DFT results

We ran r²SCAN+rVV10 on Cs<sub>2</sub>AuBi [Cmme] and found that its formation energy per atom is -0.5 eV/atom.
When LiNiMn<sub>2</sub>F<sub>7</sub> [P-1] is calculated with r²SCAN+U, the formation energy per atom is -2.8 eV/atom.
When MgRhBi [Pnma] is calculated with r2SCAN, the formation energy per atom is -0.3 eV/atom.
We ran r2SCAN on SrHgSn [P6<sub>3</sub>mc] and found that its formation energy per atom is -0.6 eV/atom.
We ran r2SCAN on Li<sub>4</sub>Pt<sub>3</sub>O<sub>8</sub> [C2/m] and found that its formation energy per atom is -1.3 eV/atom.
When rock salt SnAs [Fm-3m] is calculated with r²SCAN+rVV10, the formation energy per atom is -0.1 eV/atom.
We ran r2SCAN on CsV<sub>2</sub>S<sub>2</sub>F [P4/mmm] and found that its formation energy per atom is -1.7 eV/atom.
We ran r2SCAN on SrLaZn2 [Fm-3m] and found that its formation energy per atom is -0.2 eV/atom.
When IrAu<sub>4</sub>Zn<sub>5</sub> [Amm2] is calculated with r2SCAN, the formation energy per atom is -0.2 eV/atom.
We ran r2SCAN on LuCo<sub>2</sub>InO<sub>6</sub> [P2<sub>1</sub>/m] (spin-paired calculation) and found that its formation energy per atom is -2.0 eV/atom.
When 4H-PbI<sub>2</sub> is calculated with r²SCAN+rVV10, the formation energy per atom is -0.7 eV/atom. As measured, PbI2 (P-3m1) has a formation enthalpy of -41.77 kcal/mol, or -0.6038 eV/atom (298 K).
When wolframite-type MnReO<sub>4</sub> is calculated with r²SCAN+rVV10, the formation energy per atom is -1.9 eV/atom.
When TmMn<sub>6</sub>Fe<sub>6</sub> [Cm] is calculated with r2SCAN, the formation energy per atom is 0.0 eV/atom.
We ran PBE on LiNi<sub>2</sub>P<sub>2</sub> [I4/mmm] and found that its formation energy per atom is -0.6 eV/atom.
We ran r²SCAN+rVV10 on AsTeI [C2/m] and found that its formation energy per atom is -0.1 eV/atom.
When Cr<sub>3</sub>O<sub>8</sub> [P-3] is calculated with r2SCAN, the formation energy per atom is -1.8 eV/atom.
We ran r²SCAN+U on Sr<sub>4</sub>Co<sub>3</sub>RhO<sub>12</sub> [P1] and found that its formation energy per atom is -1.9 eV/atom.
When Mn<sub>5</sub>FeC<sub>3</sub> [Cm] is calculated with r2SCAN, the formation energy per atom is 0.0 eV/atom.
We ran r2SCAN on Na<sub>5</sub>CoO<sub>2</sub>S [P4/mmm] and found that its formation energy per atom is -1.3 eV/atom.
When Sr4Mn3O9 [Immm] is calculated with r²SCAN+U, the formation energy per atom is -2.6 eV/atom.
We ran PBE on Li5SiN3 [C2/m] and found that its formation energy per atom is -0.8 eV/atom.
When Rb<sub>4</sub>Au<sub>7</sub>Sn<sub>2</sub> [R-3m] is calculated with PBE, the formation energy per atom is -0.4 eV/atom.
We ran HSEsol on LaYCl<sub>3</sub> [C2/m] and found that its formation energy per atom is -2.1 eV/atom.
When CdHfO<sub>3</sub> [Pnc2] is calculated with PBE, the formation energy per atom is -2.4 eV/atom.
When Rb<sub>2</sub>AgFeCl<sub>6</sub> [Fm-3m] is calculated with HSE06, the formation energy per atom is -1.4 eV/atom.
We ran r²SCAN+U on Ca<sub>3</sub>Fe<sub>2</sub>O<sub>5</sub>Br<sub>2</sub> [I4/mmm] and found that its formation energy per atom is -2.4 eV/atom.
When LaInS<sub>3</sub> [Pnma] is calculated with PBE, the formation energy per atom is -1.4 eV/atom.
We ran r²SCAN+rVV10 on PbSc2O4 [Cmcm] and found that its formation energy per atom is -3.1 eV/atom.
We ran r²SCAN+rVV10 on LuAcS<sub>3</sub> [Cmcm] and found that its formation energy per atom is -2.5 eV/atom.
When CsPbF3 [Pnma] is calculated with r²SCAN+rVV10, the formation energy per atom is -2.7 eV/atom.
We ran r²SCAN+rVV10 on BaHgSnTe4 [I-4] and found that its formation energy per atom is -0.7 eV/atom.
We ran r2SCAN on BaAg<sub>2</sub>GeS<sub>4</sub> [I222] and found that its formation energy per atom is -0.9 eV/atom.